Simulation summary

## the reaction Al(CH3)3F* + RuOF3* → Al(CH3)2F* + RuO(CH3)F3* on Ru(0001)
rev-vdW-DF2 results
remark: this method missed its lab check; a bond is so stretched that an adsorbate may be little more than its pieces; a pose with a barely broken bond is lower; the barrier may be far too high, as the path may not begin at the reactant's lowest pose; the path may not begin at the reactant's pose; only an estimate, as no saddle converged; a reactant or product has no intact minimum
barrier height from the separately adsorbed reactants: 2.21 eV

## SiBr(a) + H(a) → HBr(a) + Si(a) on Mo(321)
optB88-vdW//rev-vdW-DF2 results
remark: the same calculation in rev-vdW-DF2 missed its lab check; probably too high; only an estimate, as no saddle converged
barrier height from the separately adsorbed reactants: 2.02 eV

## reaction Rh(acac)(cod)* + O* → Rh(cyclo[CCH2CH2CHCHCH2CH2CH])(acac)* + OH* on Rh(211), acac: acetylacetonate, cod: 1,5-cyclooctadiene
RPBE//rev-vdW-DF2 results
barrier height from the separately adsorbed reactants: 1.25 eV